Calculated properties

baddeleyite (ZrO2), silicon-niobium pair (Si_Zr–Nb_Zr), global-minimum configuration found for each charge state by HSE06 (remark: the supercell may bias an open shell's anisotropy; not checked against measurements) → change in defect formation energy at -1.5% volumetric strain under hydrostatic deformation, charge state 0 -32 meV, change in defect formation energy at +1.5% volumetric strain under hydrostatic deformation, charge state 0 30 meV, formation enthalpy change of the defect in charge state 0 with -2% equibiaxial strain in the (001) plane -388 meV, formation enthalpy change of the defect in charge state 0 with +2% equibiaxial strain in the (001) plane 179 meV, formation energy change ΔE_form of the defect in charge state 0 (uniaxial stress ∥ [100], -1% strain) 29 meV, formation energy change ΔE_form of the defect in charge state 0 (uniaxial stress ∥ [100], +1% strain) -34 meV
monoclinic HfO2 in P21/c, Mg on Hf's site next to S on O's site, in its lowest form at each charge by HSE06 (remark: not checked against measurements) → change in defect formation energy at -1.5% volumetric strain under hydrostatic deformation, charge state +2, Fermi level at the VBM 129 meV, change in defect formation energy at +1.5% volumetric strain under hydrostatic deformation, charge state +2, Fermi level at the VBM -160 meV, strain-induced shift in formation energy under -2% in-plane biaxial strain on (001), q = +2, EF = E_VBM 195 meV, strain-induced shift in formation energy under +2% in-plane biaxial strain on (001), q = +2, EF = E_VBM -354 meV, ΔEf (q = +2, EF = E_VBM) at -1% strain under uniaxial stress along [100] 10 meV, ΔEf (q = +2, EF = E_VBM) at +1% strain under uniaxial stress along [100] -22 meV
diamond cubic Si, chlorine-selenium pair (Cl_i–Se_Si), global-minimum configuration found for each charge state by HSE06 → change in defect formation energy at -1.5% volumetric strain under hydrostatic deformation, charge state 0 194 meV, change in defect formation energy at +1.5% volumetric strain under hydrostatic deformation, charge state 0 -192 meV, change in defect formation energy at -1% strain under uniaxial stress along [110] for charge state 0, most favorable orientation -30 meV
α-Al2O3 in R-3c, C on O's site next to La on Al's site, in its lowest form at each charge by HSE06 (remark: the supercell may bias an open shell's anisotropy; not checked against measurements) → change in defect formation energy at -1.5% volumetric strain under hydrostatic deformation, charge state -1, Fermi level at the VBM 604 meV, change in defect formation energy at +1.5% volumetric strain under hydrostatic deformation, charge state -1, Fermi level at the VBM -592 meV, strain-induced shift in formation energy under -2% in-plane biaxial strain on (001), q = -1, EF = E_VBM 1546 meV, strain-induced shift in formation energy under +2% in-plane biaxial strain on (001), q = -1, EF = E_VBM -1680 meV, change in defect formation energy at -1% strain under uniaxial stress along [100] for charge state -1, most favorable orientation, Fermi level at the VBM 241 meV, change in defect formation energy at +1% strain under uniaxial stress along [100] for charge state -1, most favorable orientation, Fermi level at the VBM -327 meV